First-principles data

formula, space group, case, theory, "proportion of lattice thermal conductivity due to interband phonon tunnelling at 300 K (Boltzmann transport, HSE06, modified mass for one element) [%]", "HSE06-BTE ratio of four-phonon to total scattering for heat-conducting modes at T = 300 K, with the mass of one atomic species altered [%]", "phonon mean free path at 50% cumulative lattice thermal conductivity at 300 K (BTE, HSE06, one element's mass changed) [nm]", "a-axis lattice thermal conductivity at 300 K (BTE, HSE06, atomic mass of one element modified) [W/mK]", "κL along b at 300 K (BTE, HSE06, one element's mass modified) [W/mK]", "lattice thermal conductivity along the c axis at 300 K (BTE, HSE06) with the atomic mass of one element altered [W/mK]"
chalcopyrite LiInTe2, I-42d, "temperature: 300, mass of: Li, mass: 107.9", "Boltzmann equation in the hybrid HSE06, with Li's mass set to 107.9", 2.47, 17.4, 91.6, 2.60, 2.60, 3.37